First-principles data

## Au(SeO3)Cl (P-1), Au vacancy (VAu), 1a (0, 0, 0)
r2SCAN+rVV10 with HSE06 band edges results
remark: further charges may be stable
(1+/1-) thermodynamic transition level above the valence band edge: 1.40 eV
(1+/1-) thermodynamic transition level below the conduction band edge: 1.36 eV
(1-/3-) thermodynamic transition level above the valence band edge: 2.52 eV
(1-/3-) thermodynamic transition level below the conduction band edge: 0.23 eV

## LuBiO3 (C2/c), Pb on Bi's site
HSE06 results
(1+/1-) thermodynamic transition level above the valence band edge: 1.29 eV
(1+/1-) thermodynamic transition level below the conduction band edge: 2.81 eV

## In3AsP2 (Cc), P vacancy (VP), 4a (0.38, 0.42, 0.13)
r2SCAN+rVV10 with HSE06 band edges results
remark: further charges may be stable
(1+/1-) thermodynamic transition level above the valence band edge: 0.73 eV
(1+/1-) thermodynamic transition level below the conduction band edge: 0.33 eV

## Bi2Se2S (Pnma), Sn substituting for Bi (SnBi), on the 4c site with fractional coordinates (0.01, 0.25, 0.17)
r2SCAN+rVV10 with HSE06 band edges results
remark: further charges may be stable
(1+/1-) thermodynamic transition level above the valence band edge: 0.67 eV
(1+/1-) thermodynamic transition level below the conduction band edge: 0.87 eV

## rubidium thorium fluoride (Rb2ThF6) (P-62m), H interstitial (H_{i})
HSE06 results
(1+/1-) thermodynamic transition level above the valence band edge: 6.07 eV
(1+/1-) thermodynamic transition level below the conduction band edge: 2.66 eV

## HfSiO4 (I41/amd), Si on Hf's site next to a vacancy of Hf
PBE0 results
remark: the host may rearrange around Si_Hf–v_Hf(+1)
(1+/0) thermodynamic transition level above the valence band edge: 1.28 eV

## ordered Ga0.2Al0.8P (Imm2), P antisite on the Al site (PAl), Wyck. 4d, x/a = 0, y/b = 0.4, z/c = 0
r2SCAN with HSE06 band edges results
(2+/1+) thermodynamic transition level above the valence band edge: 1.27 eV
(2+/1+) thermodynamic transition level below the conduction band edge: 1.00 eV
(1+/0) thermodynamic transition level above the valence band edge: 1.55 eV
(1+/0) thermodynamic transition level below the conduction band edge: 0.72 eV
(0/1-) thermodynamic transition level above the valence band edge: 2.24 eV
(0/1-) thermodynamic transition level below the conduction band edge: 0.04 eV

## rubidium lutetium oxide (RbLuO2) (R-3m), Cl substituting for O (ClO)
HSE06 results
remark: further charges may be stable
(1+/0) thermodynamic transition level above the valence band edge: 4.98 eV
(1+/0) thermodynamic transition level below the conduction band edge: 0.04 eV